Computed values

a mean-field microkinetic model on rev-vdW-DF2 (worse than guessing on published processes) gives thermal ALD of Rh on Rh(111) from RhCl3, then B2H6 (doses: 10 Pa for 2 s then 100 Pa for 10 s, with 5 s purges) (remark: this model missed its lab check; saturation is unsure, as dense layers rebuild the surface; the film may be impure; near this end, growth may be false, as a reactant would probably just condense; near this end, the cycles swing, perhaps falsely, and their mean is taken) a lowest temperature of the ALD window (scanned from 50 to 400 °C) of 125 °C.